DFT results

crystal  symmetry  method  density of states at the Fermi level with spin-orbit coupling [per eV per atom]
Hf2AuZn6  P-3m1  r²SCAN  0.55
TaWMo2  Immm  r²SCAN  0.38
Sr2IrPdIn4  Amm2  r²SCAN  0.43
cubic HfRhSn  F-43m, no. 216  r²SCAN  1.21